Computed values

optB88-vdW//rev-vdW-DF2 predicts that the reaction chd* → cyclo[CH2CHCHCHCHCH]* + H* on Mo(110) precovered with 1.1 PhMe per nm² (1.75 nm² cell, chd: 1,3-cyclohexadiene) (remark: the same calculation in rev-vdW-DF2 missed its lab check on clean surfaces' barriers) has a forward barrier E$_{a}$,fwd, referenced to the adsorbed reactant of 0.24 eV.

DFT (r2SCAN) predicts that interstitial H near the interface of nitrided SiO2 on Si0.75Ge0.25(110) strained to Si (within amorphous SiO$_{2}$, 0.5 Å off interface 1, attached to 1 N in charge state q = +1, to 1 Si in charge state q = -1) (remark: one site in one model; one charge is only metastable; the same calculation in HSE06 missed its lab check) has a trap energy E$_{T}$ − E$_{V}$ for the +1/-1 transition, with respect to the Si$_{0.75}$Ge$_{0.25}$ valence band of 0.73 eV.